Computed values

GaAs (gallium arsenide), gallium vacancy defect adjacent to tin on the gallium site, q = -1, S = 1/2, approximately C1 symmetry
functional: PBEsol on HSE06 geometries
remark: probably depends on the cell's size; sensitive to the k-mesh
net spin on all the As atoms: 0.83 electrons
net spin on all the Ga atoms: 0.17 electrons
net spin on all the Sn atoms: 0.00 electrons